Calculated properties

Crystal & Space group & Method & Remark & ΔHf [eV atom⁻¹] & experiment \\
\hline
TaSi & I41/amd & PET-MAD-S 1.6 (machine-learned potential) & doubtful: it relaxed to a cell whose proportions differ from the given one's by over 8% & -0.22 & - \\
W2RhAl & I4/mmm & MACE-MPA-0 (machine-learned potential) & - & -0.16 & - \\
Cs2NaSbSe4 & I-42m & r2SCAN & - & -1.00 & - \\
Ba2LuWO6 & C2/m & r2SCAN & - & -3.14 & - \\
sodium lanthanum titanate & C2/m & SevenNet-0 (machine-learned potential) & - & -3.05 & - \\
LaCuAl3 & I4mm & SOGGA & - & -0.45 & - \\
L10 NiPd & P4/mmm & MACE-MPA-0 (machine-learned potential) & - & 0.07 & - \\
In2LuAlSe4S2 & P1 & r2SCAN & - & -1.10 & - \\
KTlSe3 & Cmc21 & HSE06 & - & -0.58 & - \\
MgAu5Al & P4/mmm & r²SCAN+SOC & - & -0.39 & - \\
CuPt & Pmma & HSE06 & - & -0.16 & - \\
chalcopyrite cadmium germanium diphosphide & - & PBEsol+D3 & - & -0.13 & formation enthalpy = -97.2 kJ/mol \\